Calculated properties

[DFT (r2SCAN)] amorphous Ga-Zn oxide (Ga:Zn = 1:1), O atom (bonded to 2 Ga and 1 Zn at 1.84 to 2.11 Å), defect-free, quenched sample 4 (remark: such values missed their lab check; a learned potential made the glass; the sign means little, as η is near 1): ¹⁷O C_Q = -4.25 MHz, asymmetry η_Q of the quadrupole coupling tensor = 0.95
[DFT (r2SCAN)] a-In-Ga-O (cation ratio In:Ga = 3:1), In atom (bonded to 6 O; 3.64 Å from the defect) at an O vacancy (charge +2; the missing O was bonded to 3 In and 1 Ga; nearest metals In at 2.1 Å, In at 2.2 Å, In at 2.6 Å, Ga at 2.6 Å and In at 3.6 Å) (remark: such values missed their lab check, which had only other elements; a learned potential made the glass): ¹¹⁵In nuclear quadrupole coupling constant (C_Q) = 136 MHz, asymmetry η_Q of the quadrupole coupling tensor = 0.59
[HSE06 on r2SCAN geometries] a-In-Ga-O (cation ratio In:Ga = 1:2), O atom (bonded to 1 In and 2 Ga; 3.94 Å from the defect) at an O vacancy holding two H (charge 0; as two H on metals; the missing O was bonded to 1 In and 2 Ga; nearest metals Ga at 2.0 Å, Ga at 2.2 Å, In at 2.3 Å, Ga at 2.8 Å and Ga at 3.5 Å) (remark: such values missed their lab check; a learned potential made the glass): ¹⁷O C_Q = 4.50 MHz
[DFT (r2SCAN)] zinc-blende GaAs (F-43m), K migration by the interstitial mechanism, path: the lowest for long-range travel, charge +1: migration barrier = 1.34 eV
[G0W0@ωB97X-D3(BJ)//ωB97X-D3(BJ)] gaseous MgH2, name: magnesium dihydride (remark: not checked against measurements): electron binding energy of occupied level 2, numbered downward from the highest with degenerate levels taken together = 11.3 eV
[rev-vdW-DF2] WCl6 adsorbed on Si-terminated tetragonal WSi2(112) precovered with 7.2 H per nm², 1.24 nm² cell (remark: the layer rearranges into a higher form than its reference, and a lower one may exist; a ligand has nearly left the adsorbed molecule): net Bader charge of the adsorbate = -1.27 e, work function shift upon adsorption = 0.56 eV, highest-frequency harmonic mode of the adsorbate = 386 cm-1
[DFT (PBEsol)] hydroxylated α-Al2O3(0001), with 15.3 bridging OH per nm², band of the wag of CH2 bonded to C and Ru (mixed with the bend of OH bonded to two Al; 2 modes per cell) at the reacting site after the step Ru(dmbd)(CO)3 → Ru(dmbd)(CO)2* + CO (dmbd = 2,3-dimethylbutadiene), 1.4 nm² cell (remark: such values missed their lab check in r2SCAN+rVV10; the product may have lower forms): harmonic band position averaged over modes with intensities as weights = 945 cm-1
[DFT (PBEsol)] OH-terminated α-cristobalite SiO2(101) with 4.9 single Si-OH groups per nm², band of the Si-O stretch of OH bonded to Si (mixed with the motion of the slab's own bonds; the higher in wavenumber of 2 such; one mode per cell) at the reacting site after the step O-Ru(C5H5)* + H2O → O-Ru(OH)* + CpH (earlier: RuCp2 binds at O-H and loses Cp as CpH), 1.6 nm² per periodic cell (remark: such values missed their lab check in r2SCAN+rVV10; the product may have lower forms): harmonic frequency ω = 1017 cm-1
[HSE06 ΔSCF on r2SCAN geometries] zinc-blende ZnS (F-43m, no. 216), sulfur–zinc divacancy, charge -2, atom: S with 3 Zn at 2.26 Å, 2.2 Å from the defect (remark: such values missed their lab check, which had only other elements): S 2p binding energy shift with respect to the pristine bulk = -1.60 eV
[rev-vdW-DF2 with HSE06 band edges] 2H-molybdenum(IV) selenide, Ir replacing Mo, Δμ_i = 0 for all elements, relative to the elemental phases (remark: a lower state may be missing; not checked against measurements): defect formation energy at mid-gap = 3.31 eV, stable charge state q at midgap E_F = 0.00 e
[G0W0@ωB97X-D3(BJ)//ωB97X-D3(BJ)] gaseous Zn(iPr)2, name: diisopropylzinc (remark: not checked against measurements): electron binding energy of occupied level 2, numbered downward from the highest with degenerate levels taken together = 10.2 eV, electron binding energy of occupied level 3, numbered downward from the highest with degenerate levels taken together = 11.8 eV, electron binding energy of occupied level 4, numbered downward from the highest with degenerate levels taken together = 13.4 eV, electron binding energy of occupied level 5, numbered downward from the highest with degenerate levels taken together = 13.8 eV, electron binding energy of occupied level 6, numbered downward from the highest with degenerate levels taken together = 13.8 eV, electron binding energy of occupied level 7, numbered downward from the highest with degenerate levels taken together = 14.7 eV
[r2SCAN ΔSCF] wurtzite aluminium nitride (P6_3mc, no. 186), Y replacing Al paired with Zr replacing Al, charge +1, atom: Zr with 5 N at 2.03 to 2.76 Å, part of the defect (remark: such values missed their lab check, which had only other elements): Zr 3d binding energy minus that of zirconium substituting for aluminum in charge state +1 = -0.20 eV, initial-state contribution to the Zr 3d core-level shift relative to substitutional Zr on the Al site in charge state +1 = -0.17 eV, Zr 3d XPS shift due to final-state effects (referenced to zirconium substituting for aluminum in the +1 charge state) = -0.03 eV